Computed values

| Formula | Symmetry | Functional | Spin splitting between the valence band edges [eV] | E_CBM(opposite spin) − E_CBM [eV] |
|---|---|---|---|---|
| hexagonal Zn2Cr3O8 | P6_3mc, #186 | r2SCAN+U | 0.60 | 2.01 |
| triclinic C18H12CuN6S4 | P-1, #2 | r2SCAN+rVV10 | 0.24 | 0.62 |
| trigonal KSrMoCl6 | P-31c, #163 | r2SCAN+U+rVV10 | 0.95 | 0.40 |
| rhombohedral Sr4AgF10 | R-3m, #166 | r2SCAN meta-GGA | 0.38 | 4.55 |
| monoclinic Ba20Ru11IrO48 | Pm, #6 | r2SCAN meta-GGA | 0.01 | 0.06 |
| triclinic C36H28CuN2O2 | P-1, #2 | r2SCAN+rVV10 | 0.11 | 0.43 |
| trigonal RbTlNiBr6 | P312, #149 | r2SCAN+U+rVV10 | 0.13 | 0.04 |
| rhombohedral CdTcF6 | R-3, #148 | r2SCAN meta-GGA | 2.48 | 0.83 |
| tetragonal Cs3VOF5 | I4mm, #107 | r2SCAN+U | 2.44 | 0.75 |
| triclinic Li4Cr3V3W2O16 | P1, #1 | r2SCAN+U | 0.42 | 0.25 |
| Na2CoPdO4 | P2/m | r2SCAN+U | 1.18 | 0.37 |
| rhombohedral UPuO4 | R-3m, #166 | r2SCAN+U | 2.67 | 0.67 |